Si-Se-As glass (31 at.% Se and 29 at.% As, balance Si) | r2SCAN with HSE06's shift (remark: a learned potential made the glass) | n (λ = 1550 nm): 2.862
Si:H glass (50 at.% H, density 1.691 g/cm³) | r2SCAN with HSE06's shift (remark: a learned potential made the glass; this method failed a lab check: refractive index) | n (λ = 633 nm): 2.762
tin silicon indium oxide glass (Sn0.56Si0.23In0.21O1.895) | r2SCAN with HSE06's shift (remark: a learned potential made the glass) | calculated Tauc gap: 2.80 eV | n (λ = 633 nm): 1.937
aluminum boron silicon yttrium oxide glass (Al0.37B0.33Si0.22Y0.08O1.61) | DFT (r2SCAN) (remark: a learned potential made the glass) | static dielectric constant ε0: 6.07
Si0.538C0.253N0.209:H glass (9 at.% H, density 2.643 g/cm³) | DFT (r2SCAN) (remark: a learned potential made the glass) | static dielectric constant ε0: 11.3
Se-S-Ge glass (29 at.% S and 25 at.% Ge, balance Se) | r2SCAN with HSE06's shift (remark: a learned potential made the glass; this method failed a lab check: Tauc gap, between like materials) | calculated Tauc gap: 1.92 eV
Se-Ge-Sb-Si glass (11 at.% Ge, 9 at.% Sb and 5 at.% Si, balance Se) | DFT (r2SCAN) (remark: a learned potential made the glass) | static dielectric constant ε0: 9.20
aluminum silicon barium oxide glass (Al0.45Si0.32Ba0.23O1.545) | r2SCAN+rVV10 (remark: a learned potential made the glass) | density (d): 3.408 g/cm3 | Young modulus: 75.4 GPa | average cation coordination number: 4.90 | bond length averaged over all bonds: 2.119 angstrom | formation energy per atom: -3.21 eV/atom
amorphous Si94Sr6 oxynitride with 67% N | r2SCAN with HSE06's shift (remark: a learned potential made the glass) | calculated Tauc gap: 4.95 eV | n (λ = 633 nm): 1.868
(Hf0.59Ti0.31Si0.1)O2 glass | DFT (r2SCAN) (remark: a learned potential made the glass) | static dielectric constant ε0: 19.0
Zr24.8Y7.4Hf3.2O59.4N5.2 glass | DFT (r2SCAN) (remark: a learned potential made the glass) | static dielectric constant ε0: 23.9
silicon tantalum oxide glass (Si0.61Ta0.39O2.195) | a learned potential | mass per unit volume: 4.034 g/cm3 | total atom concentration: 63.19 atoms/nm³ | average cation coordination number: 4.485
IZO glass (In:Zn = 87:13) | r2SCAN+rVV10 (remark: a learned potential made the glass) | density (d): 6.787 g/cm3 | Young modulus: 111 GPa | average cation coordination number: 5.45 | bond length averaged over all bonds: 2.144 angstrom | formation energy per atom: -1.75 eV/atom
C:H glass (46 at.% H, density 2.065 g/cm³) | r2SCAN+rVV10 (remark: a learned potential made the glass) | Young modulus: 201 GPa | mean coordination number ⟨r⟩: 3.59 | bond length averaged over all bonds: 1.497 angstrom | formation energy per atom: 0.155 eV/atom | hydrostatic pressure P: 17 GPa
non-crystalline Co-Fe-B-Cr (26 at.% Fe, 25 at.% B and 10 at.% Cr, balance Co) | DFT (r2SCAN) (remark: a learned potential made the glass) | density (d): 7.577 g/cm3 | mean coordination number ⟨r⟩: 12.0 | bond length averaged over all bonds: 2.419 angstrom | formation energy per atom: 0.0399 eV/atom
indium gallium hafnium oxide glass (In0.64Ga0.23Hf0.13O1.565) | r2SCAN with HSE06's shift (remark: a learned potential made the glass) | n (λ = 633 nm): 2.060